Computed values

Crystal	Symmetry	Case	Theory	Remark	Surface energy [J/m²]
(111)-oriented Ag2CdSnSe3S surface	Cm	-	r2SCAN+rVV10	-	0.49
(210)-oriented Pd4SiAs surface	Pnma	-	DFT (r2SCAN)	-	1.17
ScGa3(NO2)4(NO3)16	I-4	(001) surface	r2SCAN+rVV10	may be polar	0.24
Sc5Se2	C2/c	(11-1) surface	DFT (r2SCAN)	-	1.02
(100)-oriented half-Heusler TmNiSb surface	-	treated as non-magnetic	DFT (r2SCAN)	may be polar	1.42
Ag2CdGeS4	Pc	(011) surface	r2SCAN+rVV10	-	0.42
(001)-oriented Sc6Co5 surface	I4/mmm	-	DFT (r2SCAN)	-	0.97
(201)-oriented SrRh3P2 surface	C2/m	-	DFT (r2SCAN)	-	1.42
(110)-oriented Al31Bi surface	Pm-3m	-	DFT (r2SCAN)	-	0.84
(001)-oriented CeNi2Si2 surface	I4/mmm	-	DFT (r2SCAN)	-	1.77
(0001)-oriented Hf10Ga3Sb3 surface	P-62m	-	DFT (r2SCAN)	-	1.55
(10-10)-oriented CaZn5 surface	P6/mmm	-	r2SCAN+rVV10	-	1.22
(110)-oriented Ni2TiSi surface	Fm-3m	treated as non-magnetic	DFT (r2SCAN)	-	1.86
(11-24)-oriented HoZnIn surface	P6_3/mmc	-	DFT (r2SCAN)	-	1.14
chalcopyrite CdSnP2	I-42d	(103) surface	DFT (r2SCAN)	-	0.74
(100)-oriented spinel magnesium scandium sulfide surface	-	-	r2SCAN+rVV10	-	0.73